DFT results

Task: estimate the LDA+U result for ZnHg2O3 (Cmc2_1).
Answer: calculated band-gap energy 0.0 eV

Q: What does PBEsol give for KLiNb2S6 (R3)?
A: The calculated band-gap energy is 1.1 eV.